According to DFT-r2SCAN, the C3Tl2Zr5 (01-12) surface (R-3m) has a surface energy of 1.8 J/m². According to r²SCAN+rVV10, the (120) surface of KAg2NbSe4 (Ama2) has a surface energy of 0.2 J/m². According to DFT-r2SCAN, the (170) surface of Nb6Si5 (Ibam) has a surface energy of 2.3 J/m². According to r²SCAN+rVV10, the (010) surface of SbPO2F6 (P-1) has a surface energy of 0.1 J/m². According to r²SCAN+rVV10, the (10-13) surface of Y3GeS2 (P-3m1) has a surface energy of 1.0 J/m². At the r²SCAN+rVV10 level, the (210) surface of ZrMnAs (Pnma) shows a surface energy of 1.6 J/m². At the DFT-r2SCAN level, the (110) surface of Hf2Ga2Al (Fdd2) shows a surface energy of 1.8 J/m². At the DFT-r2SCAN level, the (01-18) surface of Sc3TiN4 (R-3m) shows a surface energy of 1.4 J/m². At the r²SCAN+rVV10 level, the N2Ti3 (11-23) surface (R-3c) shows a surface energy of 2.5 J/m². According to DFT-r2SCAN, the (211) surface of Hg2GeSiP4 (I-4) has a surface energy of 0.7 J/m². At the DFT-r2SCAN level, the AlFeNb (100) surface (Amm2) shows a surface energy of 2.2 J/m². At the r²SCAN+rVV10 level, the Ag2CdSSe3Sn (001) surface (Cm) shows a surface energy of 0.3 J/m².